First-principles data

crystal & symmetry & system & functional & remark & result \\
\hline
MgTiN2 & R-3m & +2% biaxial strain in the (0001) plane & GGA-PBEsol & - & strain energy 12.54 meV atom⁻¹; mean in-plane stress (negative in compression) 10.31 GPa \\
VMoAs2 & P-3m1, #164 & - & r²SCAN & - & ρλ perpendicular to the c-axis 16.40 10⁻¹⁶ Ω m²; ρ0λ along c 11.22 10⁻¹⁶ Ω m² \\
Ti2NbW3N6 & R3 & - & r²SCAN+SOC & - & density of states within about 0.4 eV of the Fermi energy 0.326 states/eV per atom \\
ZnIn2 & Cmmm, #65 & using the MgIn2 cell parameters & HSE & - & calculated electronic band gap 0.00 eV \\
MgZnPbSnS4 & P2/m & - & r²SCAN & - & lowest q = 0 optical phonon frequency ν_opt (minus sign if imaginary) -43.52 cm⁻¹ \\
KLiO & Cmce & +1.5% shear strain between [100] and [010] & DD-RSH-CAM & - & calculated electronic band gap 6.20 eV \\
ordered Mo0.5W1.5Nb & P4/mmm, #123 & - & HISS+SOC & - & average volume per atom 16.3 Å³/atom \\
Y4As3S & Cmmm, #65 & - & WC & - & density of states within about 0.4 eV of the Fermi energy 0.227 states/eV per atom \\
In4NP2Sb & P3m1, #156 & - & PET-OMat-S (machine-learned potential) & - & C44 19.60 GPa; Poisson's ratio from the Hill-averaged bulk and shear moduli 0.325; Vickers hardness (empirical model) 3.210 GPa; longitudinal sound velocity vl (polycrystalline) 3.943 km/s; S-wave velocity of the polycrystalline material 2.006 km/s; Debye temperature from elastic wave velocities 226.5 K \\
Li3TaTe4 & P-43m & - & r²SCAN & without LO-TO splitting & highest optical phonon frequency at Γ 354 cm⁻¹ \\
Rh3In4 & Cmmm, #65 & - & TPSS & doubtful: it includes the strain energy of another functional's geometry & formation energy per atom -0.39 eV atom⁻¹ \\
Cd3Zn3SeTe5 & P3m1, #156 & pressurized to 2 GPa & r²SCAN & - & lowest q = 0 optical phonon frequency ν_opt (minus sign if imaginary) 17.80 cm⁻¹ \\
AuCuGa2Se4 & I-42m, #121 & - & r²SCAN & - & largest normal-mode wavenumber at the simulation cell's Brillouin-zone center 252.9 cm⁻¹ \\
ordered CdSe0.6Te0.4 & Imm2, #44 & biaxially strained by +0.8% in the (010) plane & GGA-PBEsol & - & strain energy 0.877 meV atom⁻¹; mean in-plane stress (negative in compression) 0.578 GPa \\
Mo6PtAl & Pm-3, #200 & - & PET-OMAD-S (machine-learned potential) & - & B0 248 GPa \\
WMoTaC3 & P-6 & - & HSE & - & lowest q = 0 optical phonon frequency ν_opt (minus sign if imaginary) 156.3 cm⁻¹ \\